Calculated properties

Ti3GeO8 [Cm] (+3% biaxial strain in the (100) plane) was studied in GGA-PBEsol, where its longest distance from Ti to its first shell of neighbours equals 1.997 Å and its strain normal to the (100) plane equals -3.594 %.
Within GGA-PBEsol, SrZrCo4Ge4 [C2/m, monoclinic] (biaxially strained by +2.25% in the (010) plane) is found to have a density of states within about 0.2 eV of the Fermi level of 0.649 states/eV per atom, an energy relative to the unstrained cell of 9.799 meV/atom and a mean in-plane stress, positive in tension of 4.506 GPa.
Within GGA-PBE, ScFeRh [Imma, orthorhombic] (biaxially strained by +1.5% in the (001) plane) is found to have a net moment of 0.72 μB per atom.
Within LDA, Y2CoGa8 [P4/mmm, tetragonal] (biaxially strained by +1.6% in the (110) plane) is found to have a strain normal to the (110) plane of -0.912 %.
Within GGA-PBE, LiLaP2O7 [I-4m2] (remark: doubtful) is found to have a density of states within about 0.4 eV of the Fermi level of 0.042 states/eV per atom.
Within PET-OMat-S (machine-learned potential), Ag3Zn3Ga2 [Pmm2] is found to have a lowest optical phonon at the zone centre (negative if imaginary) of 42.25 cm⁻¹.
CdCl2-type nickel chloride [R-3m, rhombohedral] (biaxially strained by -1% in the (0001) plane) was studied in PBE+D3(BJ), where its lowest optical phonon at the zone centre (negative if imaginary) equals 169.6 cm⁻¹.
WMoO6 [P21/m] (P21/m order with 0% unlike pairs) was studied in revTPSS (remark: doubtful: it includes the strain energy of another functional's geometry), where its energy of formation equals -1.85 eV per atom.